Computed values

When BaFeRhP2 [I-4m2] is calculated with MACE-MPA-0 (machine-learned potential), the E$_{f}$ is -0.86 eV per atom.
We ran HSE06 on trigonal ZrHfGeS$_{6}$ [P3m1] (remark: doubtful: it includes the strain energy of another functional's geometry) and found that its E$_{f}$ is -1.19 eV per atom.
We ran PET-OMAD-S+D3(BJ) (machine-learned potential) on rhombohedral NaYSSe [R3m] and found that its E$_{f}$ is -1.88 eV per atom.
When tetragonal TiRh$_{2}$Pd [P4/mmm] is calculated with LAK, the E$_{f}$ is -0.55 eV per atom.
When monoclinic Sn$_{6}$S$_{2}$Se$_{3}$Te [P2/m] is calculated with r²SCAN+rVV10, the E$_{f}$ is -0.42 eV per atom.
We ran RPA@PBEsol on L10 MnRh [P4/mmm] (remark: doubtful: it includes the strain energy of another functional's geometry) and found that its E$_{f}$ is -0.33 eV per atom.
When Ti6InSn2 [P-62m] is calculated with r²SCAN, the E$_{f}$ is -0.22 eV per atom.
When trigonal In3TeSeS [P3m1, #156] is calculated with PBEsol, the E$_{f}$ is -0.38 eV per atom.